Calculated properties

intermetallic Mn₂Co₃Sn (P3̄m1, trigonal)
functional: PBEsol+DMFT
maximum dynamically screened moment of a d shell in the paramagnetic state: 3.502 Bohr magnetons
largest instantaneous d-electron local moment: 3.666 Bohr magnetons